Computed values

half-Heusler LuPtBi(110) surface, 7.1 Å thick film by optB88-vdW => density of states N(E) averaged over approximately EF ± 0.2 eV 0.329 states/eV per atom